First-principles data

[PBEsol+SOC] KAg3HfSe4 (P-43m): elastic constant C44 = 0.60 GPa, Poisson's ratio (Voigt–Reuss–Hill average) = 0.453
[PBEsol] Zn4SiGeO8 (F-43m): elastic constant C44 = 85.31 GPa, Poisson's ratio (Voigt–Reuss–Hill average) = 0.336, vL (polycrystal) = 7.075 km s⁻¹, vt (polycrystal) = 3.516 km s⁻¹, Debye temperature ΘD from the average sound velocity = 544.5 K
[PET-OMat-S (machine-learned potential)] La2Cu2GeGa (P-6m2): elastic constant C44 = 19.57 GPa, Poisson's ratio (Voigt–Reuss–Hill average) = 0.354, vL (polycrystal) = 3.712 km s⁻¹, vt (polycrystal) = 1.763 km s⁻¹, Debye temperature ΘD from the average sound velocity = 209.3 K
[MACE-MPA-0 (machine-learned potential)] Ir2GaAl (P4/mmm): elastic constant C44 = 105.6 GPa, Poisson's ratio (Voigt–Reuss–Hill average) = 0.357, vL (polycrystal) = 5.021 km s⁻¹, vt (polycrystal) = 2.366 km s⁻¹, Debye temperature ΘD from the average sound velocity = 329.6 K
[PET-OMAD-S (machine-learned potential)] NbCu2Al3 (P4/mmm): elastic constant C44 = 75.03 GPa, Poisson's ratio (Voigt–Reuss–Hill average) = 0.346, vL (polycrystal) = 5.551 km s⁻¹, vt (polycrystal) = 2.695 km s⁻¹, Debye temperature ΘD from the average sound velocity = 373.2 K
[MACE-MPA-0 (machine-learned potential)] K3Ag3P2 (R-3m): elastic constant C44 = 8.63 GPa, Poisson's ratio (Voigt–Reuss–Hill average) = 0.346, vL (polycrystal) = 3.006 km s⁻¹, vt (polycrystal) = 1.459 km s⁻¹, Debye temperature ΘD from the average sound velocity = 162.2 K
[PET-OMAD-S (machine-learned potential)] BaAgZn2 (R3m): elastic constant C44 = 7.79 GPa, Poisson's ratio (Voigt–Reuss–Hill average) = 0.343, vL (polycrystal) = 3.109 km s⁻¹, vt (polycrystal) = 1.522 km s⁻¹, Debye temperature ΘD from the average sound velocity = 174.9 K
[rVV10] Cd2Al2Se5 (P-3m1): elastic constant C44 = 12.19 GPa, Poisson's ratio (Voigt–Reuss–Hill average) = 0.309